First-principles data

PBE predicts that a (0 0 1)-oriented surface of C54 titanium disilicide (6.4 Å thick film) has a surface energy of 1.9 J/m².
rev-vdW-DF2 gives Ta incorporated on the Zr sublattice (TaZr) in cubic Co₇Zr₄Ge₆ [Im-3m] (1 out of 8) a density of states within about 0.4 eV of the Fermi level of 0.590 states/eV per atom.
revPBE gives Zn substituting for Ga (site 2 of 2) in GaAlAs2 [Cm] (1 in 9) (remark: doubtful: it includes the strain energy of another functional's geometry) a substitution energy of 0.8 eV.
PBE predicts that rhombohedral Al₂PAs [R3m] has a bulk modulus of 75 GPa.
PBE predicts that a (10-10)-oriented surface of rhombohedral SnPbS₂ [R-3m] (4.8 Å thick film) has a surface energy of 0.2 J/m².
PBE gives Bi incorporated on the Sn sublattice (BiSn) in rhombohedral Si₂GeSn [R3m] (1 out of 7) a substitution energy of 1.0 eV.
PBEsol gives a (11-20)-oriented surface of rhombohedral AlCu [R-3m] (4.1 Å thick film) a work function of 4.6 eV.
AM05 gives a (1 1 0)-oriented surface of cubic zinc(II) selenide (12.2 Å thick film) (remark: doubtful: it includes the strain energy of another functional's geometry) a surface energy of 0.4 J/m². In experiments on it, the surface energy is 0.6 J/m² ((110) face, fracture energy, fracture experiments).
PBE+D3(BJ) predicts that CdI2-type nickel dioxide has a lattice constant a of 2.818 Å, a lattice constant c of 4.390 Å, a density of 4.987 g/cm³, a mean distance to the nearest neighbour of 1.881 Å and a mean spacing of the layers of 4.390 Å.
PBEsol predicts that orthorhombic FeMnP₂ [Pmn2₁] has a density of states within about 0.2 eV of the Fermi level of 0.620 states/eV per atom, a spin polarisation near the Fermi level of -49.56 % and a largest spin moment on one atom of 0.725 μB.
LDA gives a freestanding sheet of orthorhombic SnPbNF [Pmm2] (thickness of 2 layers) (remark: doubtful) a work function of 5.2 eV.
MACE-MPA-0 (machine-learned potential) predicts that a (1 0 0)-oriented surface of orthorhombic Ni₂Ti₂GeSi [Pmn2₁] (3.7 Å thick film) has a surface energy of 1.9 J/m².
r²SCAN predicts that PbSi4C5 [I-4] has a lattice constant a of 7.136 Å and a lattice constant c of 4.539 Å.
PBE gives N incorporated on the C sublattice (NC) (next to 1 Si and 3 Ti) in hexagonal TiSiC₂ [P6₃mc] (1 out of 16) a substitution energy of -2.2 eV.
rSCAN predicts that a (1 1 0)-oriented surface of fcc aluminum (17.0 Å thick film) (remark: doubtful: it includes the strain energy of another functional's geometry) has a surface energy of 1.1 J/m². In the lab, Al (Fm-3m) shows a mean surface energy of 1.08 J/m² (at the melting point).
HSE06@PBE predicts that a (10-11)-oriented surface of trigonal Zn₂CaAs₂ [P-3m1] (12.9 Å thick film) has an electron affinity of 3.6 eV.
PBEsol predicts that tetragonal TiZrHfGeO₈ [I-4] has a formation energy of -3.1 eV per atom.
HSE06@PBE predicts that a (11-20)-oriented surface of trigonal Ga₃P₂As [P3m1] (7.8 Å thick film) has a calculated band gap of 1.8 eV.
SevenNet-0+D3(BJ) (machine-learned potential) predicts that a (1 0 0)-oriented surface of monoclinic SiGeN₂O [P2₁] (19.3 Å thick film) has a surface energy of 1.8 J/m².
PBE gives a (0 1 0)-oriented surface of orthorhombic disilicon dinitride oxide (Si₂N₂O) [Cmc2₁] (5.5 Å thick film) an ionization energy of 6.4 eV.
LDA predicts that a (1 1 0)-oriented surface of L10 ZnNi (3.8 Å thick film) has a surface energy of 2.6 J/m².
r²SCAN predicts that a neutral missing C atom (VC) (4-fold site) in hexagonal NbSiC₂ [P6₃mc] (periodic cell with 32 atoms) has a mean outward shift of the defect site's first shell of neighbours of -0.014 Å and a largest shift of a host atom of 0.472 Å.
rSCAN predicts that a (11-20)-oriented surface of hexagonal HfSe [P-6m2] (5.2 Å thick film) has a work function of 3.7 eV.
PET-OMAD-S (machine-learned potential) gives I incorporated on the S sublattice (IS) (site 2 of 4) in rhombohedral GeSb₂S₄ [R3m] (1 out of 16) (remark: doubtful: it includes the strain energy of another functional's geometry) a substitution energy of 0.3 eV.